DFT results

| compound | case | functional | remark | result |
|---|---|---|---|---|
| an isolated pair of neutral S and Ta atoms | lowest electronic state found, relative to the separate atoms | scalar-relativistic LDA | not checked against measurements | interaction energy (0.25 Å apart) 10774.4 eV; interaction energy (0.3 Å apart) 6848.8 eV; interaction energy (0.35 Å apart) 4573.9 eV; interaction energy (0.4 Å apart) 3168.9 eV; interaction energy (0.45 Å apart) 2238.8 eV; interaction energy (0.5 Å apart) 1602.9 eV |
| isolated Mg⁰–Pd⁰ atom pair | lowest-lying state found, measured from the free-atom dissociation limit | scalar-relativistic r2SCAN | not checked against measurements | interaction energy (1.8 Å apart) 0.345 eV; interaction energy (2 Å apart) -1.230 eV; interaction energy (2.2 Å apart) -1.745 eV |
| isolated Ga⁰–Ta⁰ atom pair | lowest-lying state found, measured from the free-atom dissociation limit | scalar-relativistic Hartree-Fock | not checked against measurements; lacks spin-orbit coupling, which matters here | interaction energy (1 Å apart) 171.4 eV; interaction energy (1.1 Å apart) 109.8 eV; interaction energy (1.2 Å apart) 71.55 eV; interaction energy (1.3 Å apart) 47.32 eV; interaction energy (1.4 Å apart) 31.61 eV; interaction energy (1.5 Å apart) 21.39 eV |
| an isolated pair of neutral Mo and Pd atoms | lowest electronic state found, relative to the separate atoms | scalar-relativistic PBE0 | not checked against measurements | interaction energy (0.3 Å apart) 11321.2 eV; interaction energy (0.35 Å apart) 7779.9 eV; interaction energy (0.4 Å apart) 5385.2 eV; interaction energy (0.45 Å apart) 3805.2 eV; interaction energy (0.5 Å apart) 2781.2 eV; interaction energy (0.6 Å apart) 1588.5 eV |
| an isolated pair of neutral V and Pt atoms | lowest electronic state found, relative to the separate atoms | scalar-relativistic MP2 | not checked against measurements; lacks spin-orbit coupling, which matters here; less sure, as one determinant describes the pair poorly | interaction energy (1.8 Å apart) -2.896 eV |
| isolated H⁰–W⁰ atom pair | lowest-lying state found, measured from the free-atom dissociation limit | scalar-relativistic Hartree-Fock | not checked against measurements; lacks spin-orbit coupling, which matters here | interaction energy (1 Å apart) 9.609 eV; interaction energy (1.1 Å apart) 5.321 eV; interaction energy (1.2 Å apart) 2.501 eV; interaction energy (1.3 Å apart) 0.660 eV; interaction energy (1.4 Å apart) -0.509 eV |
| isolated Al⁰–Fe⁰ atom pair | lowest-lying state found, measured from the free-atom dissociation limit | scalar-relativistic CCSD(T) | not checked against measurements; less sure, as one determinant describes the pair poorly | interaction energy (1.1 Å apart) 35.85 eV; interaction energy (1.2 Å apart) 22.97 eV; interaction energy (1.3 Å apart) 14.99 eV; interaction energy (1.8 Å apart) 1.289 eV |
| isolated Sc⁰–Re⁰ atom pair | lowest-lying state found, measured from the free-atom dissociation limit | scalar-relativistic MP2 | not checked against measurements; lacks spin-orbit coupling, which matters here; less sure, as one determinant describes the pair poorly; far from CCSD(T), as second order isn't enough | interaction energy (1.8 Å apart) -1.607 eV |